Within r2SCAN + one-dimensional multiphonon theory with HSE06 coupling, a P substitutional on O (P_O) in alpha-quartz SiO2 (spin magnetic moments of 1 and 2 μB in charge states +2 and +1, respectively, metastable in charge state +1) (remark: it has rearranged away from the named sites; a lower electronic state was found; the carrier changes its orbital on the way; one vibration describes it poorly; from an extrapolated curve; other routes probably dominate; such values missed their lab check badly, and real capture can be far faster) is found to have a direct MPE electron capture cross section at room temperature (initial charge +2) of 2.1e-19 cm².
Within HSE, a C–Al defect pair (C_N–Al_Si) in β-Si3N4 (P6_3/m, no. 176) (charge +1, spin 1/2, on the N site with 3 Si at a mean 1.73 Å, about C1 symmetry, nucleus: N with 2 Si at 1.71 Å and 1 Al at 1.79 Å, 3.07 Å from the atom with the most spin) is found to have a ¹⁴N A-tensor eigenvalue of smallest magnitude of 6.52 MHz, a principal component of A(¹⁴N) with the second-largest magnitude of 6.64 MHz, an A(¹⁴N) principal value (largest in magnitude) of 15.4 MHz and a core spin-polarisation contribution to the ¹⁴N Fermi contact term of -2.73 MHz.
A Sb substitutional on B (Sb_B) in cubic BAs (F-43m, no. 216) (1 × 10²⁰ cm⁻³ defects in the +1 charge state, 1 unpaired electron each, excluding scattering by free carriers) was studied in r2SCAN + T-matrix and Boltzmann transport (remark: this method missed its lab check on dopants that give free carriers; leaves out scattering by the defect's spin or reorientation), where its 200 K lattice thermal conductivity equals 128 W/(m K), its 400 K lattice thermal conductivity equals 98.6 W/(m K) and its 600 K lattice thermal conductivity equals 83.5 W/(m K).
Al(CH3CH(CH2)CH3)(Me-amd) adsorbed on Al-terminated θ-CuAl2(001) (Me-amd: N,N'-dimethylacetamidinate) was studied in rev-vdW-DF2, where its net Bader charge of the adsorbate equals -1.11 e, its ΔΦ (after minus before adsorption) at one adsorbate per 1.83 nm² equals -0.41 eV and its highest adsorbate normal-mode frequency (harmonic approximation) equals 3007 cm^-1.
Within r2SCAN+rVV10, the reaction Si(nBu)(OH)3 → C4H11O3Si* + H* (by O-H scission; Si(nBu)(OH)3 = butyltrihydroxysilane) on bare Mo(110) (1.12 nm² cell) (remark: not checked against measurements) is found to have a reaction energy from the separated reactants to the adsorbed products, with the surface annealed of -3.56 eV.
Within a mean-field microkinetic model on rev-vdW-DF2 (worse than guessing on published processes), thermal ALD of Ni2Si on Ni-terminated δ-Ni2Si(100) (axes b < a < c) from Ni(EtCp)2, then SiH3CH3 (doses: 10 Pa for 2 s then 100 Pa for 10 s, with 5 s purges) (remark: this model missed its lab check; growth from the precursor alone may be false; the model has no sink for the precursor's carbon, so any that stays limits growth; saturation is unsure, as dense layers rebuild the surface; no growth of Ni2Si, with solid C favoured; that may be false, as this functional puts deposition too far uphill; not yet steady; may be a numerical spike) is found to have a net areal density of Ni atoms added per cycle at 300 °C of 0.00 atoms/nm² and a net areal density of Si atoms added per cycle at 300 °C of 0.00 atoms/nm².
Within ωB97M(2)//PBE0-D3(BJ), the gas-phase reaction Rh(hfac)3 + H2 → RhH(hfac)2 + Hhfac (hfac: hexafluoroacetylacetonato) (remark: not checked against measurements; oxidative addition wasn't searched) is found to have a one-step activation enthalpy at 298 K relative to the separated reactants of 158.5 kJ/mol.
Within r2SCAN on r2SCAN+rVV10 geometries, one He atom in amorphous sp² network of BN (at the bottleneck of one simulation cell, within a ring of 7 B and 7 N, centered 2.01 Å from the nearest atom of the unperturbed glass, shortest contact He···N 2.16 Å) (remark: not checked against measurements; the glass is a bond-switching model) is found to have an energy barrier for permeation from the gas phase to the highest saddle point on the most favourable path through the glass of 1.10 eV and a migration energy E_m (deepest site to the peak of the lowest-barrier path across the glass) of 1.11 eV.